First-principles data

Formula  Case  Functional  Remark  Desorption energy of the etch product [eV]
fluorinated (-111)-oriented slab of monoclinic HfO2 with 18.3 × 10¹⁴ fluorine atoms per cm²  reaction HfBr3* + F* → Hf vacancy + HfFBr3(g) at a top Hf atom (originally bonded to 6 F; already out on the surface, 6.3 Å from its lattice site), on a reconstructed surface, cell area 1.31 nm²  rev-vdW-DF2//r2SCAN+rVV10  not checked against measurements; the surface has many rebuilt forms, and lower ones may exist; the surface is metastable, as it has a lower form  2.09